Task: estimate the DFT-PBEsol result for InAl₂NAs₂(112̄0) surface (No. 156) (film 3.9 angstroms in thickness).
Answer: γ_surf 0.55 J/m²

Task: estimate the DFT-r2SCAN result for SrCaAuZn(010) surface (No. 38) (film 6.5 angstroms in thickness).
Answer: γ_surf 0.70 J/m²